Calculated properties

Crystal & Functional & Remark & Minimum bond length from adsorbed-species oxygen to surface iridium [Å] & d(O–O) in the adsorbate [Å] \\
\hline
O₃ adsorbed on the Ir(211) surface & rev-vdW-DF2 & a stray imaginary mode, so a lower structure may lie near; some starts fell apart, so it may be short-lived & 1.92 & 1.43 \\